DFT results

Task: estimate the r2SCAN with semicore states result for an In atom (bonded to 6 O at 2.09 to 2.45 Å) in amorphous In-Zn oxide (In:Zn = 5:1) (defect-free, quenched sample 6) (remark: such values missed their lab check, which had only other elements; a learned potential made the glass).
Answer: C_Q(¹¹⁵In) 252 MHz

Q: What does r²SCAN give for an In atom (bonded to 5 O and 1 H; to 6 O without the defect; 2.05 Å from the defect) at an O vacancy holding one H (charge -1; as H on metal; the missing O was bonded to 4 In; nearest metals In at 2.0 Å, In at 2.2 Å, In at 2.3 Å, In at 2.6 Å and Zn at 3.5 Å) in amorphous In-Zn oxide (In:Zn = 2:1) (remark: such values missed their lab check, which had only other elements; a learned potential made the glass; it may ionize in a larger cell; metals trap two of the electrons, and in HSE06 such forms are almost never as stable as charge +1)?
A: The C_Q(¹¹⁵In) is -102 MHz and the asymmetry parameter of the nuclear quadrupole interaction is 0.74.

Q: What does r²SCAN give for an In atom (bonded to 5 O and 1 H; to 6 O without the defect; 1.95 Å from the defect) at an O vacancy holding one H (charge -1; as H on metal; the missing O was bonded to 2 In and 1 Ga; nearest metals In at 1.9 Å, In at 2.1 Å, Ga at 2.4 Å, Ga at 3.3 Å and Ga at 3.4 Å) in amorphous 3:2:1 indium-gallium-zinc oxide (remark: such values missed their lab check, which had only other elements; a learned potential made the glass; it may ionize in a larger cell; metals trap two of the electrons, and in HSE06 such forms are almost never as stable as charge +1)?
A: The C_Q(¹¹⁵In) is 90 MHz and the asymmetry parameter of the nuclear quadrupole interaction is 0.33.

Q: What does r2SCAN with semicore states give for an In atom (bonded to 5 O at 2.00 to 2.18 Å) in In$_2$O$_3$ in the amorphous state (sample 7, generated by quenching, no defect introduced) (remark: such values missed their lab check, which had only other elements; a learned potential made the glass)?
A: The C_Q(¹¹⁵In) is 359 MHz.

Task: estimate the LAK on r2SCAN geometries result for an In atom (bonded to 5 O at 2.10 to 2.27 Å) in indium zinc oxide (amorphous, 1 In per 1 Zn) (sample 7, generated by quenching, no defect introduced) (remark: such values missed their lab check, which had only other elements; a learned potential made the glass).
Answer: C_Q(¹¹⁵In) -196 MHz